Crystal, Symmetry, System, Theory, Remark, Result
hexagonal lithium disulfide, P63/mmc, -, DFT (LDA), -, hole effective mass (harmonic mean over directions) 0.855 m_e
AgAlSnTe4, I-4, -, DFT-PBEsol, -, hole effective mass (harmonic mean over directions) 0.176 m_e
MgK2SiTeSe3, Cm, -, AK13, -, hole effective mass (harmonic mean over directions) 1.090 m_e; median of the energy distribution of optical transitions 7.115 eV
K2CN2, C2/m, -, LAK, doubtful, hole effective mass (harmonic mean over directions) 3.233 m_e
monoclinic C8H6S2, P21/c, under uniaxial strain of -0.75% in the [001] direction, SCAN, -, hole effective mass (harmonic mean over directions) 5.191 m_e
hexagonal LaSH, P-6m2, 12 GPa, DFT-r2SCAN, -, hole effective mass (harmonic mean over directions) 0.421 m_e
monoclinic C9H14F6N2O4, P21, -, rVV10, doubtful, hole effective mass (harmonic mean over directions) 8.338 m_e
tetragonal BeCa3N2O, P4/mmm, -, DFT-PBEsol, -, hole effective mass (harmonic mean over directions) 0.699 m_e; G_Hill 49.95 GPa; VRH Young's modulus 128.2 GPa; elastic stiffness coefficient c11 190.0 GPa; elastic stiffness coefficient c12 44.70 GPa
InGaPAs, Pmm2, -1.6% biaxial strain in the (001) plane, DFT-PBEsol, -, hole effective mass (harmonic mean over directions) 0.074 m_e; strain-induced change in total energy 4.057 meV atom⁻¹; average in-plane stress (tensile positive) -1.680 GPa
rhombohedral ZnSr2AsPO8, R3m, -, DFT-r2SCAN, doubtful, hole effective mass (harmonic mean over directions) 6.875 m_e
CH4N2Se, P-421m, +2% biaxial strain in the (001) plane, r²SCAN+D4, -, hole effective mass (harmonic mean over directions) 2.373 m_e
trigonal Bi2ThLi2, P-3m1, 3 GPa, DFT-PBEsol, -, hole effective mass (harmonic mean over directions) 0.257 m_e
orthorhombic Al2PSb, Pmc21, -, DFT-PBEsol, -, hole effective mass (harmonic mean over directions) 0.309 m_e
gamma-lead tetragermanate, -, +3.6% axial strain along [100] at fixed cross-section, DFT-PBEsol, doubtful, hole effective mass (harmonic mean over directions) 2.752 m_e
triclinic C17H10N5O8Se4, P-1, -, rVV10, doubtful, hole effective mass (harmonic mean over directions) 2.398 m_e
monoclinic CdN3, P21/c, -, rev-vdW-DF2, -, hole effective mass (harmonic mean over directions) 0.522 m_e
tetragonal NaHTe, P4/nmm, -, LDA (VWN), -, hole effective mass (harmonic mean over directions) 0.828 m_e
chalcopyrite zinc silicon arsenide, I-42d, under uniaxial strain of +3.6% in the [001] direction, DFT-PBEsol, -, hole effective mass (harmonic mean over directions) 0.144 m_e; strain-induced change in total energy 6.736 meV atom⁻¹; σ_uniaxial (tensile > 0) 2.942 GPa
CaSnTeO6, P312, -, DFT-PBEsol, -, hole effective mass (harmonic mean over directions) 3.447 m_e; G_Hill 51.04 GPa; VRH Young's modulus 131.3 GPa; elastic stiffness coefficient c11 235.9 GPa; elastic stiffness coefficient c12 112.3 GPa
C12H12F12, P-1, -, optPBE-vdW, doubtful, hole effective mass (harmonic mean over directions) 5.532 m_e
tetragonal TiCa2O4, P4122, under uniaxial strain of +1% in the [001] direction, DFT-r2SCAN, doubtful, hole effective mass (harmonic mean over directions) 2.113 m_e
CaPb2Te3, Immm, -, DFT-PBEsol, -, hole effective mass (harmonic mean over directions) 0.154 m_e; G_Hill 24.37 GPa; VRH Young's modulus 61.61 GPa; Poisson's ratio (Hill) 0.264; polycrystalline P-wave velocity 3.285 km s⁻¹
C12H12S4, P21/c, at 4 GPa, rVV10, -, hole effective mass (harmonic mean over directions) 0.678 m_e
ZrMo2O8, C2/m, +0.8% uniaxial strain along [001], DFT-r2SCAN, -, hole effective mass (harmonic mean over directions) 2.261 m_e
tetragonal SnNa2MgTe4, I-4, -, DFT-PBEsol, -, hole effective mass (harmonic mean over directions) 0.466 m_e; elastic stiffness coefficient c11 37.71 GPa; elastic stiffness coefficient c12 19.40 GPa; elastic stiffness coefficient c13 16.97 GPa; elastic stiffness coefficient c33 12.16 GPa
triclinic In2ZnS2TeSe, P1, -, PBEsol+U, -, hole effective mass (harmonic mean over directions) 0.244 m_e
SrCa2TeN4, Pmn21, -, TASK, doubtful, hole effective mass (harmonic mean over directions) 2.091 m_e
orthorhombic Al4Au3AgO8, Imm2, -, DFT-PBEsol, doubtful, hole effective mass (harmonic mean over directions) 0.434 m_e
triclinic C7H5Cl2NO2, P-1, -, HSE06+D3(BJ), doubtful, hole effective mass (harmonic mean over directions) 4.190 m_e
rhombohedral Mn2Cu2NiO6, R3, -, DFT-r2SCAN, doubtful, hole effective mass (harmonic mean over directions) 1.643 m_e
monoclinic AgCNS, -, shear strain of +6.75% between the [100] and [010] directions, DFT-r2SCAN, -, hole effective mass (harmonic mean over directions) 1.400 m_e; strain-induced change in total energy 3.807 meV atom⁻¹; stress in shear 1.002 GPa
ZnNbVO6, Cm, "+2% uniaxial strain along [100], other dimensions held", DFT (LDA), -, hole effective mass (harmonic mean over directions) 2.005 m_e